Calculated properties

* tetragonal IrPtGa3 in P-4c2: r2SCAN net moment 0.0 μB/atom
* rhombohedral Gd2Fe3Ni7 in R3m, (10-11) slab: r2SCAN surface energy 1.8 J/m2
* orthorhombic PaTe5 in Cmcm: vdW-DF-cx energy of formation -0.4 eV/atom
* calcium metaborate-I: r²SCAN, Reuss's bound at 300 K Reuss bulk modulus at 300 K by r2SCAN 68.1 GPa
* MnAu3 in Pm-3m: r2SCAN volume 17 Å³/atom
* orthorhombic LiIn3AlGeSb3 in Pmn21: Meep, on r²SCAN with the gap of HSE06 wire-grid extinction ratio at 365 nm 44.9 dB, wire-grid transmittance at 365 nm 61 %
* AgAlSnSe4 in I-4: r²SCAN+rVV10 energy of formation -0.6 eV/atom
* rhombohedral LiNi12O13 in R-3, u: 7.0, double counting: following, bands: r2scan, kelvin: 600, wavelength: 5000: r²SCAN+DMFT at 600 K with U = 7 eV and no U on the anions paramagnet's gap in DMFT's optics 0.0 eV, reflectance at 5000 nm by DMFT 68 %, absorption coefficient at 5000 nm by DMFT 11.7 per μm, weight of the conductivity under 0.5 eV by DMFT, as a share of the bands' 6 %, solar absorptance of a metal's flat surface by DMFT 84 %, daylight transmittance of a metal's 10 nm film by DMFT 84 %
* tetragonal Ti5C4O in I4/m, spin-orbit: if heavy: r2SCAN resistivity at 300 K of a square wire 8 nm wide in r2SCAN, with any correction for spin-orbit coupling 20.8 μΩ cm
* trigonal HfNb4Mo in P-3m1, (12-32) slab: r2SCAN work function 3.7 eV
* monoclinic Ca2Nb2O7 (calcium pyroniobate) in Cc: r2SCAN electronic permittivity 4.90, lowest optical vibration at Γ 50 cm⁻¹, highest vibration at Γ, with the longitudinal shift 885 cm⁻¹, mean frequency of the polar vibrations 97 cm⁻¹
* tetragonal Li4MgZr15N20 in I4/m: r2SCAN bulk modulus 230 GPa